monoclinic HZO in Pc, monoclinic, defect pair of a C dopant on an O site and an Al dopant on a Hf site (C_O–Al_Hf), ordered phase of the alloy, minimum-energy defect configuration at each q; DD-r2SCAN (remark: the pair may not be bound; not checked against measurements); relaxation volume of the defect with charge -3, electron chemical potential at the VBM: 7.8 Å^3; charge-state -3 relaxation volume, Fermi level pinned to the conduction band edge: 1.4 Å^3; formation energy shift per percent of tensile biaxial (001) strain, q = -3, at E_F = E_V: -88 meV/%; first derivative of the defect formation energy with respect to tensile strain, [100] uniaxial stress, q = -3, Fermi level pinned at the top of the valence band: 39 meV/%